crystal, system, theory, remark, thermochemical threshold energy at 0 K [eV]
the gas-phase ion-pair formation e⁻ + Ge(NCO)4 → Ge(NCO)3⁺ + NCO⁻ + e⁻, -, B2GP-PLYP-D3(BJ)//ωB97X-D3(BJ), not checked against measurements, 8.72
Br⁻ production by DEA to gas-phase AsFBr2 with AsFBr as the neutral fragment, -, B2GP-PLYP-D3(BJ)//ωB97X-D3(BJ), not checked against measurements, -0.57
gas-phase dissociative ionization e⁻ + WO(OMe)2 → W(OMe)2 + O⁺ + 2 e⁻, -, CCSD(T)//ωB97X-D3(BJ), not checked against measurements; a ground state's spin is unsure, 20.97
gas-phase ion-pair formation e⁻ + GaH(NMe2) → GaH⁺ + NMe2⁻ + e⁻, -, ωB97M-V//ωB97X-D3(BJ), not checked against measurements, 9.52
the gas-phase dissociative ionization e⁻ + RuCl2(NH2) → RuCl(NH2) + Cl⁺ + 2 e⁻, -, ωB97M-V//ωB97X-D3(BJ), not checked against measurements, 16.06
gas-phase dissociative ionization e⁻ + InMe2(hfac) → InMe2 + hfac⁺ (rearranged) + 2 e⁻, hfac: hexafluoroacetylacetonato, B2GP-PLYP-D3(BJ)//ωB97X-D3(BJ), not checked against measurements, 14.61
gas-phase dissociative electron attachment e⁻ + Hnacnac → CH3NHCCHC(CH3)NCH3 + CH3⁻, "parent molecule: N,N'-dimethyl-2,4-pentanediimine (enamine)", ωB97M-V//ωB97X-D3(BJ), not checked against measurements, 4.25
gas-phase dissociative electron attachment e⁻ + InH(OMe)2 → In(OMe)2⁻ + H, -, CCSD(T)//ωB97X-D3(BJ), not checked against measurements, 0.29
the gas-phase dissociative electron attachment e⁻ + RhClBr → RhBr⁻ + Cl, -, ωB97M-V//ωB97X-D3(BJ), not checked against measurements, 1.39
ionizing electron–FeBr(CO)2 collision producing FeBr(CO) + CO⁺ + 2e in the gas phase, -, ωB97M-V//ωB97X-D3(BJ), not checked against measurements; a ground state's spin is unsure, 14.97
formation of GaBr3⁻ and neutral GaBr3 by DEA to gaseous [GaBr3]2, -, r²SCAN-D4//ωB97X-D3(BJ), not checked against measurements, -1.21
AlH(OH)⁺ + H + 2e⁻ channel in electron ionization of gaseous AlH2(OH), -, B2GP-PLYP-D3(BJ)//ωB97X-D3(BJ), not checked against measurements, 10.54
gas-phase dissociative electron attachment e⁻ + SiMe3(NEt2) → SiMe3 + NEt2⁻, -, r²SCAN-D4//ωB97X-D3(BJ), not checked against measurements, 3.05
Mn⁺ + O⁻ ion-pair channel in gas-phase electron–MnO collisions, -, ωB97M-V//ωB97X-D3(BJ), not checked against measurements, 9.59
the gas-phase dissociative ionization e⁻ + TiOF → TiO⁺ + F + 2 e⁻, -, CCSD(T)//ωB97X-D3(BJ), not checked against measurements; some of this molecule's thresholds have a large triples correction, 12.76
the gas-phase dissociative electron attachment e⁻ + Sb(vinyl)3 → Sb(vinyl)2⁻ + C2H3, -, CCSD(T)//ωB97X-D3(BJ), not checked against measurements, 1.38
gas-phase ion-pair formation e⁻ + SiH2(tBu) → SiH(tBu)⁺ + H⁻ + e⁻, -, B2GP-PLYP-D3(BJ)//ωB97X-D3(BJ), not checked against measurements, 10.09
the gas-phase ion-pair formation e⁻ + Ir(MeCp) → Ir⁻ + MeCp⁺ + e⁻, -, PBE0-D3(BJ)//ωB97X-D3(BJ), not checked against measurements; a ground state's spin is unsure, 9.34
gas-phase dissociative ionization e⁻ + EtOH → C2H5 + OH⁺ + 2 e⁻, parent molecule: ethanol, r²SCAN-D4//ωB97X-D3(BJ), -, 16.67
V⁺ + Cl⁻ ion-pair channel in gas-phase electron–VCl collisions, -, CCSD(T)//ωB97X-D3(BJ), not checked against measurements, 7.48
gas-phase reaction e + TaOI2 → TaI2 + O⁺ + 2e, -, r²SCAN-D4//ωB97X-D3(BJ), not checked against measurements; a ground state's spin is unsure, 21.98
gas-phase dissociative ionization e⁻ + AlMe(tBu) → Al(tBu) + CH3⁺ + 2 e⁻, -, CCSD(T)//ωB97X-D3(BJ), not checked against measurements, 11.67
the gas-phase ion-pair formation e⁻ + SnF4(SMe2) → SnF4⁻ + Me2S⁺ + e⁻, -, ωB97M-V//ωB97X-D3(BJ), not checked against measurements, 7.08
gas-phase dissociative electron attachment e⁻ + WO(NMe2)2 → W(NMe2)2 + O⁻, -, B2GP-PLYP-D3(BJ)//ωB97X-D3(BJ), not checked against measurements; a ground state's spin is unsure, 6.79
gas-phase dissociative ionization e⁻ + VO(OiPr)3 → VO(OiPr)2⁺ + OiPr + 2 e⁻, -, r²SCAN-D4//ωB97X-D3(BJ), not checked against measurements, 11.37
ion-pair production in the gas phase (e + IrFCl3 → IrFCl2⁺ + Cl⁻ + e), -, r²SCAN-D4//ωB97X-D3(BJ), not checked against measurements; a ground state's spin is unsure, 8.83
gas-phase reaction e + CHClI → CHI + Cl⁺ + 2e, -, r²SCAN-D4//ωB97X-D3(BJ), not checked against measurements; a ground state's spin is unsure, 17.02
the gas-phase dissociative ionization e⁻ + InH(OMe)2 → In(OMe)2⁺ + H + 2 e⁻, -, ωB97M-V//ωB97X-D3(BJ), not checked against measurements, 10.35
the gas-phase ion-pair formation e⁻ + TiF3(NH3) → TiF2(NH3)⁺ + F⁻ + e⁻, -, CCSD(T)//ωB97X-D3(BJ), not checked against measurements, 9.34
gas-phase reaction e + CrOCl2 → CrOCl + Cl⁺ + 2e, -, B2GP-PLYP-D3(BJ)//ωB97X-D3(BJ), not checked against measurements; spin-contaminated, 16.88
gas-phase dissociative electron attachment e⁻ + GeCl3(Me-amd) → GeCl2(Me-amd) + Cl⁻, "Me-amd: N,N'-dimethylacetamidinato", B2GP-PLYP-D3(BJ)//ωB97X-D3(BJ), not checked against measurements, 0.26
ion-pair production in the gas phase (e + GeF2Cl → GeFCl⁺ + F⁻ + e), -, r²SCAN-D4//ωB97X-D3(BJ), not checked against measurements, 10.52